Computed values

near-interface N vacancy in Al$_2$O$_3$/GaN(0001) (0.9 Å into the GaN from interface 2, the N face, (000-1), of GaN against Al2O3) was studied in TASK (remark: one site in one model; shallow levels aren't counted; includes a wider rearrangement of the stack; the defect moves or rebonds away from this site), where its stable charge with the Fermi level at the VBM of GaN equals 3 e and its stable charge with the Fermi level at the CBM of GaN equals 1 e. the reaction Al(acac)(CH3)* → Al(CH3)* + acac* on Al-terminated NiAl(100) (acac: acetylacetonate) was studied in RPBE//rev-vdW-DF2, where its activation barrier from the adsorbed reactant equals 0.70 eV. Within HSE06, C on Si's site next to C on Si's site in 3C-SiC [F-43m] (3C polytype, charge +1, spin 1/2, about Cs symmetry, nucleus: C with 3 C at 1.52 to 1.53 Å, part of the defect, 2.69 Å from the atom with the most spin) is found to have an isotropic ¹³C hyperfine coupling a of 7.26 MHz, an axial ¹³C hyperfine coupling b (A∥ = a + 2b) of -1.59 MHz, a net spin on the atom (in its Voronoi cell) of -0.002 electrons and a net p spin on the atom (in its PAW sphere) of -0.014 electrons. Within r2SCAN+rVV10, the reaction Hf-O + CH3OH → Hf-OCH3 + H-O of one molecule with one Hf-O bond in amorphous HfSiO4 (at one 1.98 Å bond picked for a low transition state, with the attacked Hf bonded to 6 O, and the leaving O to 1 Si and 1 Hf at an angle of 142° to the bond, in the product) (remark: a learned potential made the glass; other bonds change too; the attacked bond doesn't fully break) is found to have a Bader charge of the attacked Hf of 2.67 e, a Bader charge of the leaving O of -1.48 e, a Bader charge of the molecule's O of -1.23 e and a Bader charge of the transferred H of 0.68 e. the reaction Ni(tmeda)Cl2* → Ni(CH3N(CH2)CH2CH2N(CH3)CH3)Cl2* + H* on Al-terminated Ni2Al3(10-11) (tmeda: tetramethylethylenediamine) was studied in r2SCAN+rVV10//rev-vdW-DF2 (remark: this method puts whole depositions too far uphill; may be bound too weakly, as this method favours another spin), where its reaction energy (each species adsorbed separately) equals -0.28 eV. N out-diffusion at Al-terminated Al$_3$Ta(110) (1.4 N atoms/nm², from its most stable site 2.15 to 5 Å deep to that up to 2.15 Å deep) was studied in RPBE on rescaled rev-vdW-DF2 geometries (remark: not checked against measurements), where its overall barrier (without zero-point energy) equals 1.03 eV. Within ωB97M-V//r2SCAN+rVV10, AlMe2(OiPr) adsorbed on Si(111), with one Cl on each top Si atom (coverage 0.87 per nm², reacted: split into AlC4H10OCl (with Cl from the surface, unbound) and CH3 (on Si), 1 Al-C bond opened) (remark: not checked against measurements; counts from the monomer, though the vapour can be largely dimers; other products may be lower) is found to have a reactive adsorption energy from the gas (negative if exothermic) of -1.57 eV. Yttrium substituting for tin in rutile SnO$_2$ (charge +1, spin 1, about C2v symmetry, nucleus: O with 2 Sn at 2.04 Å and 1 Y at 2.18 Å, 3.01 Å from the atom with the most spin, mean of 2 alike) was studied in r2SCAN on HSE06 geometries (remark: in a test radical the isotropic part was over 25% off the all-electron value), where its isotropic ¹⁷O hyperfine coupling a equals -3.42 MHz and its axial ¹⁷O hyperfine coupling b (A∥ = a + 2b) equals -2.99 MHz. Within r2SCAN, Al-site-doped AlSb (F-43m) with 5.4×10²⁰ C atoms per cm³ (3.12% of that sublattice) (periodic array of neutral dopants, at the undoped r2SCAN+rVV10 lattice, no spin-orbit coupling) (remark: not checked against measurements) is found to have a shift on doping of the lowest level into which the conduction band edge splits of -0.014 eV, a spectral weight of the lowest level into which the conduction band edge splits of 79 %, a shift on doping of the second-lowest level into which the conduction band edge splits of 0.170 eV and a spectral weight of the second-lowest level into which the conduction band edge splits of 14 %. Within B2GP-PLYP-D3(BJ)//ωB97X-D3(BJ), the gas-phase dissociative ionization e⁻ + Ga(NH2)(NHtBu)2 → Ga(NH2)(NHtBu) + NHtBu⁺ (rearranged) + 2 e⁻ (remark: not checked against measurements) is found to have a thermochemical threshold energy at 0 K of 8.52 eV. a wurtzite Al$_{0.67}$Sc$_{0.33}$N(0001) thin-film capacitor with its top and bottom W(110) electrodes shorted together (8 cation planes thick, ordered alloy with zigzag chains of the rarer cation, bcc W strained to fit the film, abrupt single-domain model, with 1/3 N added for each outermost cation at its top interface, polarized toward the top interface) was studied in PBEsol on r2SCAN+rVV10 geometries (remark: not checked against measurements; includes any change in the interface's reconstruction), where its energy change from the stoichiometric interface (relative to N2 at 0 K, uncorrected) equals -2.11 eV per N added. Within r2SCAN, an O atom (bonded to 4 In; 2.98 Å from the defect) at an O vacancy with one H 2.1 Å away (charge -1; as H on metal; the missing O was bonded to 3 In and 1 Zn; the metals nearest to the vacant site are In at 1.6 Å, In at 1.8 Å, Zn at 2.4 Å, In at 2.8 Å and In at 3.5 Å) in amorphous In-Ga-Zn oxide (In:Ga:Zn = 10:1:1) (remark: such values missed their lab check; a learned potential made the glass; it may ionize in a larger cell; metals trap two of the electrons, and in HSE06 such forms are almost never as stable as charge +1; the sign means little, as η is near 1) is found to have a quadrupole coupling C_Q of ¹⁷O of -1.48 MHz and a field-gradient asymmetry η of 0.94. an interface-adjacent O vacancy for o-Hf$_{0.5}$Zr$_{0.5}$O$_2$(100) on a-SiO$_2$ (0.3 Å into the orthorhombic Hf0.5Zr0.5O2 from interface 2) was studied in HSE06 (remark: one site in one model; this method missed its lab check), where its transition level above valence band of orthorhombic Hf0.5Zr0.5O2 (0/-1) equals 5.09 eV and its transition level above valence band of orthorhombic Hf0.5Zr0.5O2 (-1/-2) equals 5.44 eV. gaseous Rh(PF3)4 was studied in ωB97M-V//ωB97X-D3(BJ), where its ground-state spin multiplicity equals 2. Within rev-vdW-DF2//r2SCAN+rVV10, the etch step (*C)3CH + O(g) → (*C)3C• + OH(g) (O• taking H) on H-saturated diamond(111) surface with each top C bearing one H (0.88 nm² cell) (remark: r2SCAN+rVV10 missed its lab check on barriers; a spin crossing wasn't calculated; no saddle was found; other bonds change too; semilocal DFT tends to lower or remove radicals' barriers; the barrier from the intact adsorbed state is unknown) is found to have an overall barrier (largest rise from any state to a later one, desorption included) of 4.40 eV. A C atom (bonded to 3 H and N; one of 3 alike) of intact adsorbed NMe3 on hydroxylated monoclinic ZrO2(-111), with 4.5 bridging OH per nm² (coverage 0.75 per nm²) was studied in r2SCAN+rVV10, where its shortest bond length C-H equals 1.09 Å, its longest bond length C-H equals 1.10 Å, its bond length C-N equals 1.47 Å and its height above the adsorbate-free surface's top heavy atom equals 1.6 Å. A Cl atom (bonded to Ta; Cl-Ta 2.33 Å) of intact adsorbed TaCl5 on pristine monoclinic HfO$_2$(001) (coverage 0.95 per nm²) was studied in HSE06 ΔSCF on r2SCAN+rVV10 geometries (remark: not checked against measurements; the surface is metastable, as it has a lower form; at best metastable, as a reacted form is lower), where its core-level Cl 2p3/2 binding-energy shift (relative to Cl bonded to Ta in gaseous TaCl5, a mean over 5 such atoms) equals -1.06 eV. A Ga atom (bonded to 5 O; 3.14 Å from the defect) at interstitial H (charge -1; as H on metal; nearest metals Ga at 1.7 Å, In at 2.2 Å, In at 2.8 Å, Ga at 2.9 Å and Ga at 3.1 Å) in amorphous In-Ga-O with In:Ga = 2:1 was studied in r2SCAN (remark: not checked against measurements; a learned potential made the glass; the structure isn't a minimum in HSE06; usually not the lowest form at this charge; without the cell's charged background, about 0.2 eV higher per unit of positive charge; with the core hole its sign may differ), where its initial-state Ga 1s binding-energy shift (relative to its element's mean in the defect-free film) equals -0.05 eV and its initial-state Ga 1s binding-energy shift (relative to the same atom without the defect) equals 0.15 eV. the aqueous oxidation of the Ge-Ge bond of Ge(OGeH3)2(GeH3)-GeH3 (a cluster model of germanium under its native oxide) by HO2⁻ (3 further explicit waters, etchant at 1 mol/L, multistep oxidation) was studied in LC-ωPBE-D3(BJ)/SMD//B3LYP-D4 (remark: this method missed its lab check; the vibrations don't confirm a saddle), where its Gibbs energy of the first transition state relative to the separated reactants (Ge-O forms, 25 °C) equals 34.8 kJ/mol. The etch step (*N)3SiF + H2O(g) → (*N)2SiF(OH) + *NH (H2O breaking the Si-N back bond) on β-Si3N4(10-10) with 4.5 NH2 and 4.5 NH per nm² (1.32 nm² cell) was studied in RPBE//r2SCAN+rVV10 (remark: not checked against measurements), where its adsorption energy before reaction (negative if bound) equals -0.31 eV and its reaction energy (from the separated reactants to the product, at the best site found) equals 0.10 eV. A surface Ge atom (bonded to 3 Ge, and to Al of the adsorbate; 0.3 Å below the adsorbate-free surface's top heavy atom; one of 2 alike) beside the adsorbed product of the step AlCl3 → AlCl2* + Cl* on bare Ge(100) in the p(2×2) buckled-dimer reconstruction (coverage 0.78 per nm²) was studied in PBEsol ΔSCF on r2SCAN+rVV10 geometries (remark: its lab check passed, but had no case like this; a 3p hole stands in for the 3d one; the product may have lower forms), where its core-level Ge 3d5/2 binding energy (from the vacuum level of the adsorbate-free surface, calibrated to one measured line) equals 33.38 eV and its core-level Ge 3d5/2 binding-energy shift (relative to the substrate's own line) equals -0.44 eV. Within transition-state theory with Eckart tunneling on PW6B95-D3(BJ)//ωB97X-D3(BJ), the gas-phase conversion of SiHCl(NH$_2$)$_2$ to SiH(NH$_2$)$_3$ via protonolysis by NH$_3$ with release of HCl (remark: the same calculation in ωB97M-V missed its lab check on rates) is found to have a log10 of the rate constant in cm³ molecule⁻¹ s⁻¹ (100 °C, high-pressure limit) of -18.2, a log10 of the rate constant in cm³ molecule⁻¹ s⁻¹ (200 °C, high-pressure limit) of -17.4, a log10 of the rate constant in cm³ molecule⁻¹ s⁻¹ (300 °C, high-pressure limit) of -16.9 and a log10 of the rate constant in cm³ molecule⁻¹ s⁻¹ (400 °C, high-pressure limit) of -16.5. Within r2SCAN+rVV10, ZrO$_2$ with the monoclinic P21/c structure and dual cation substitution by La (3.12%) and V (3.12%) (stress-free, one quasi-random Zr30LaVO64 cell) is found to have a mean static permittivity (at fixed strain) of 21.7, a lowest principal static permittivity (at fixed strain) of 17.4, a middle principal static permittivity (at fixed strain) of 22.2 and a highest principal static permittivity (at fixed strain) of 25.5. Within r2SCAN ΔSCF, an O atom (neighbours Ga at 1.84 Å (which has 4 O), Zn at 1.90 Å (4 O), Zn at 1.96 Å (4 O); 3.99 Å from the defect) at an O vacancy holding two H (charge 0; as two H on metals; the missing O was bonded to 4 Zn; nearest metals Zn at 1.6 Å, Zn at 2.1 Å, Zn at 2.1 Å, Zn at 2.7 Å and Zn at 3.5 Å) in amorphous Ga-Zn-O with Ga:Zn = 1:5 (remark: not checked against measurements; a learned potential made the glass; includes a lasting rearrangement of the glass) is found to have a core-level O 1s binding-energy shift (relative to its element's mean in the defect-free film) of 0.09 eV.